1. Si3C5, atomically thin sheet: DFT-PBE electron affinity 3.5 eV
2. ordered In0.6Al0.4As [Imm2, no. 44], (100) facet, film thickness 6.3 Å: PBE+D3 ionization energy 5.1 eV
3. InGa2Al2As5 [I-4m2, no. 119]: DFT-PBEsol elastic constant C13 50.53 GPa, elastic constant C33 101.3 GPa, elastic constant C44 47.93 GPa
4. Cd2AsBr [P3m1], (11-20) surface, 4.5 Å film: DFT-PBEsol computed smallest direct gap 2.172 eV